An O atom (neighbours In at 2.02 Å (which has 5 O), In at 2.05 Å (5 O), In at 2.17 Å (5 O); 2.24 Å from the defect) at an O vacancy (charge +2; the missing O was bonded to 3 In; nearest metals In at 2.3 Å, In at 2.6 Å, In at 2.7 Å, Ga at 2.8 Å and Ga at 3.1 Å) in amorphous InGaZnO4 generated with a cooling rate of 3 K/ps was studied in LAK ΔSCF on r2SCAN geometries (remark: not checked against measurements; a learned potential made the glass; without the cell's charged background, about 0.2 eV higher per unit of positive charge), where its ΔE_B(O 1s) with respect to the pristine-film O average equals -0.09 eV.